DFT results

formula  symmetry  system  theory  energy of cleavage [J/m²]
ordered In<sub>0.875</sub>Ga<sub>0.125</sub>Se  Cm  2D slab, thickness of 2 layers  MACE-MPA-0+D3(BJ) (machine-learned potential)  0.28
P  P-3m1  2D slab, thickness of 3 layers  r²SCAN+D3(BJ)  0.30